the Si<sub>0.90625</sub>Sn<sub>0.09375</sub>/Si<sub>0.5</sub>Ge<sub>0.5</sub> heterojunction grown on Si(001) was studied in HSE06 with spin–orbit coupling (remark: the electron barrier from the first layer into the second missed its lab check), where its band offset VBM(first layer) − VBM(second layer) equals -0.188 eV.

Within r2SCAN, Al2CO (Pna21) (remark: signs depend on the cell's orientation) is found to have a r<sub>42</sub>^el of -0.01 pm/V, a r<sub>23</sub>^el of -0.01 pm/V, a r<sub>13</sub>^el of 0.18 pm/V and a r<sub>51</sub>^el of 0.17 pm/V.

Within r2SCAN+rVV10, P21212 Pd7Se4(010) on Pm-3m LaPb3(100) (remark: the work of separation and contact potential missed their lab checks) is found to have a W<sub>sep</sub> of 2.05 J/m^2 and a ΔΦ (film relative to the substrate) of 1.86 eV.

sulvanite-type copper vanadium selenide (100) on a PbFCl-type NdSF(001) substrate was studied in r2SCAN+rVV10, where its W<sub>sep</sub> equals 0.69 J/m^2 and its interface dipole potential step ΔV equals 0.17 eV.

Within r2SCAN, Ti<sub>4</sub>Co<sub>3</sub>Ir intermetallic (R-3m) is found to have an electric field gradient V<sub>zz</sub> at Ir of -3.07 ×10²¹ V/m², an electric field gradient asymmetry η at the iridium nucleus of 0.00, an Ir quadrupolar coupling constant C<sub>Q</sub> (absolute value) of 60.5 MHz and a highest zero-field quadrupole resonance frequency of the Ir nuclei of 30.3 MHz.

A carbon atom occupying an oxygen lattice site (CO) in xenotime O<sub>4</sub>PY (I4<sub>1</sub>/amd) was studied in r2SCAN with HSE06 band edges (remark: further charges may be stable), where its charge-state transition level (+4/+2) referenced to the VBM equals 1.21 eV and its charge-state transition level (+4/+2) under the CBM equals 6.61 eV.

Within r2SCAN+rVV10 shifted to the HSE06 gap, cesium cerium tin sulfide (Cs<sub>2</sub>CeSnS<sub>4</sub>) (P2/m) is found to have an α at 589 nm (direct transitions only) of 3.3 per μm.

Within r2SCAN, C2HN3 (Cmc21) (at 600 K) is found to have a lattice thermal conductivity at a grain size of 100 nm of 31 W/m-K and a C<sub>v</sub>-weighted anharmonic phonon linewidth as % of frequency of 1.3.

Tb2Te4O11 (C2/c) was studied in r2SCAN, where its electron polaron mass equals 5.4 mₑ and its polaron-renormalised hole mass equals 6.6 mₑ.

Within r2SCAN, copper titanium telluride (CuTi<sub>2</sub>Te<sub>4</sub>) (Fd-3m) is found to have a Curie transition temperature of 179 K, a quadratic spin-wave dispersion coefficient of 1370 meV Å² and an exchange stiffness A of 3.2 pJ/m.

Within r2SCAN with spin–orbit coupling, molybdenum manganese aluminum carbide (MoMnAlC) (P-3m1) is found to have a MCA constant of 0.096 MJ/m³ and a magnetocrystalline anisotropy (MCA) of 0.029 meV per magnetic atom.

P-type carriers in tungstenite (S<sub>2</sub>W) (P6<sub>3</sub>/mmc) was studied in HSE06 with spin–orbit coupling, where its maximum S²σ/τ at 300 K equals 5.5 ×10¹⁰ W/(m K² s) and its maximum S²σ/τ at 600 K equals 16 ×10¹⁰ W/(m K² s).

Within r2SCAN, MgZrWO6 (P42nm) (at 300 K) is found to have a frequency below which phonons contribute 50% of κ<sub>L</sub> of 75 cm-1 and a frequency below which phonons contribute 90% of κ<sub>L</sub> of 239 cm-1.

Holes in Bi4Se5S (C2/m) was studied in HSE06 with spin–orbit coupling, where its maximum S²σ/τ at 300 K equals 18 ×10¹⁰ W/(m K² s) and its maximum S²σ/τ at 600 K equals 31 ×10¹⁰ W/(m K² s).

P-type carriers in thallium praseodymium telluride (TlPrTe<sub>2</sub>) (R-3m) was studied in HSE06, where its peak τ-scaled power factor σS²/τ at 900 K under the constraint abs(S) ≥ 100 μV K⁻¹ equals 9.7 ×10¹⁰ W/(m K² s).

Within r2SCAN, the PtSn<sub>4</sub>/gallium nitride (000-1) interface is found to have an interface energy of 1.23 J/m^2.

non-crystalline Ge<sub>9</sub>Sb<sub>13</sub>Te<sub>22.6</sub>S<sub>55.4</sub> (at.%) was studied in a learned potential, where its average coordination number equals 2.340.

Within r2SCAN with spin–orbit coupling, p-type carriers in Ba<sub>3</sub>O<sub>13</sub>P<sub>4</sub> (P-1) (remark: The holes are so heavy that they may hop rather than move in bands, which the calculation assumes) is found to have a maximum S²σ/τ at 300 K of 2.8 ×10¹⁰ W/(m K² s), a maximum S²σ/τ at 600 K of 2.9 ×10¹⁰ W/(m K² s) and a maximum S²σ/τ at 900 K of 3.2 ×10¹⁰ W/(m K² s).

A selenium atom occupying a phosphorus lattice site (SeP) in Ag<sub>3</sub>Ge<sub>3</sub>P<sub>6</sub>Sn<sub>2</sub> (I-43m) was studied in HSE06 (remark: further charges may be stable), where its charge-state transition level (+1/-1) referenced to the VBM equals 0.44 eV and its charge-state transition level (+1/-1) under the CBM equals 0.06 eV.

AuHf2ScN (#123) was studied in r2SCAN, where its Hf quadrupolar coupling constant C<sub>Q</sub> (absolute value) equals 2805 MHz, its highest zero-field quadrupole resonance frequency of the Hf nuclei equals 596 MHz, its electric field gradient V<sub>zz</sub> at Au equals -2.40 ×10²¹ V/m², its electric field gradient asymmetry η at the gold nucleus equals 0.00, its Au quadrupolar coupling constant C<sub>Q</sub> (absolute value) equals 31.7 MHz and its highest zero-field quadrupole resonance frequency of the Au nuclei equals 15.9 MHz.

mercury palladium selenide (HgPdSe<sub>2</sub>) (C2/m) was studied in r2SCAN+rVV10, where its electric field gradient V<sub>zz</sub> at Hg equals -61.5 ×10²¹ V/m², its electric field gradient asymmetry η at the mercury nucleus equals 0.13, its Hg quadrupolar coupling constant C<sub>Q</sub> (absolute value) equals 575 MHz and its highest zero-field quadrupole resonance frequency of the Hg nuclei equals 288 MHz.

Within r2SCAN, SrIrAs (P213) is found to have an electric field gradient V<sub>zz</sub> at Ir of 24.4 ×10²¹ V/m² and an electric field gradient asymmetry η at the iridium nucleus of 0.00.

Within r2SCAN, the 193Ir Mössbauer spectrum of Y3RhIrPtZn3 (P-6) is found to have a QS(Ir) of 4.15 mm/s, an electric field gradient V<sub>zz</sub> at Ir of 26.9 ×10²¹ V/m² and an electric field gradient asymmetry η at the iridium nucleus of 0.00.

amorphous Ge31Sb30Se34S5 was studied in r2SCAN with HSE06's shift (remark: a learned potential made the glass; this method failed a lab check: Tauc gap, between like materials), where its calculated optical band gap (Tauc) equals 0.657 eV.

P-type carriers in bismuth indium sulfide (BiInS<sub>2</sub>) (C2/c) was studied in HSE06 with spin–orbit coupling, where its thermopower S with 1e+18 carriers/cm³ at 600 K equals -3 μV/K, its thermopower S with 1e+19 carriers/cm³ at 600 K equals -3 μV/K, its thermopower S with 1e+20 carriers/cm³ at 600 K equals -3 μV/K and its thermopower S with 1e+21 carriers/cm³ at 600 K equals -5 μV/K.

Within r2SCAN, U2N2Te (I4/mmm) is found to have a density of states at the Fermi energy of 0.42 per eV per atom.

A thallium self-interstitial (Tl<sub>i</sub>) in rubidium thallium iodide (Rb<sub>3</sub>Tl<sub>2</sub>I<sub>5</sub>) (C2/m) was studied in r2SCAN+rVV10 with HSE06 band edges, where its charge-state transition level (0/-1) under the CBM equals 0.76 eV.

orthorhombic MgGeN2 (Pna21) was studied in r2SCAN, where its polaron-renormalised hole mass equals 1.9 mₑ.

As<sub>2</sub>Ba<sub>6</sub>P (P2<sub>1</sub>/c) was studied in r2SCAN+rVV10, where its total magnetic moment per atom equals 0.0 μ_B/atom.

Within r2SCAN, sodium uranium plutonium nitride (Na<sub>2</sub>UPuN<sub>4</sub>) (P2/m) is found to have a calculated smallest direct gap of 0.86 eV.

yttrium aluminum iridium oxide (YAlIrO<sub>6</sub>) (P-31c) was studied in r2SCAN, where its calculated smallest direct gap equals 0.73 eV and its calculated energy gap including spin-orbit interaction equals 0.56 eV.

Ni5SnS (P4/mmm) was studied in r2SCAN, where its elastic anisotropy index Aᵁ equals 0.14.